First-principles data

Compound	Symmetry	System	Method	Remark	Result
C	Fd-3m	Si on C's site next to a vacancy of C, charge -1, spin 1/2, about C2h symmetry, nucleus: C with 3 C at 1.52 to 1.56 Å and 1 Si at 1.95 Å, 2.68 Å from the atom with the most spin, mean of 2 alike	r2SCAN on HSE06 geometries	in a test radical the isotropic part was over 25% off the all-electron value	isotropic ¹³C hyperfine coupling a -7.86 MHz; axial ¹³C hyperfine coupling b (A∥ = a + 2b) -0.47 MHz
4H-carborundum	-	substitutional P impurity at the C site complexed with a substitutional vanadium impurity at the Si site, 4H polytype, charge 0, spin 1, on the quasi-cubic site of C and the quasi-cubic site of Si, about C3v symmetry, nucleus: C with 3 Si at 1.84 Å and 1 V at 1.99 Å, 1.99 Å from the atom with the most spin, mean of 3 alike	PBEsol on HSE06 geometries	-	isotropic ¹³C hyperfine coupling a -8.32 MHz; axial ¹³C hyperfine coupling b (A∥ = a + 2b) 1.66 MHz; net spin on the atom (in its Voronoi cell) 0.021 electrons